Computed values

Sc4RhAu2Ag(11-20) (R-3m, no. 166), slab thickness = 11.8 Å; PBEsol; workfunction 3.61 eV
Na4UO5(001) (I4/m, no. 87), slab thickness = 9.2 Å; HSE06; mean nearest-neighbor separation 2.152 angstrom; slab thickness between the outermost nuclei 7.054 angstrom; shortest interatomic distance d_min 1.972 angstrom
SrAs2Se4 (P1, no. 1); HSE06; formation energy -0.68 eV/atom
21R-SiC (R3m), Sn substituting for Si (site 1 of 7), 3.57% Sn; HSE06; calculated largest E_g near the Fermi energy 2.581 eV; calculated HOMO-LUMO gap 2.581 eV [experiment: undoped SiC (21R, R3m): band gap = 2.85 eV (4.2 K)]
Ca2Pd6As3 (P31m, no. 157), substitutional Sc impurity at the Ca site, 1 of 6 replaced; BEEF-vdW; DOS near E_F (about ±0.4 eV) 0.384 states/eV per atom
WRh3 (P63/mmc), (10-11) surface, 6.4 Å film; r2SCAN; calculated band gap E_g 0.00 eV
Sc2Te3 (scandium(III) telluride) (Fddd, no. 70), (100) slab, slab thickness = 8.1 Å; PBEsol; VBM depth below vacuum 4.81 eV
Cu3Au-type TaIr3, substitutional Bi impurity at the Ta site, 1 of 8 replaced; optB86b-vdW (remark: doubtful: it includes the strain energy of another functional's geometry); substitutional energy 4.16 eV
CdGeN2 (cadmium germanium nitride), thin film exposing the (010) face, film thickness ~14 Å, plane indexed on the ordered lattice, Zn replacing the outermost Cd atoms; PBEsol; E_vac − E_CBM 5.11 eV
CaBi2O4(010) (Fdd2, no. 43), slab thickness = 6.0 Å; HISS+SOC; VBM depth below vacuum 6.36 eV
Zr3O, (10-10) film, about 8 Å thick; PBEsol; unit cell dimension a 5.592 angstrom; cell parameter along the b axis 15.45 angstrom; mean nearest-neighbor separation 2.187 angstrom; z_max − z_min of the atomic positions 6.315 angstrom
Nb4Pd4SiGe3 (Pm); r2SCAN; formation energy -0.58 eV/atom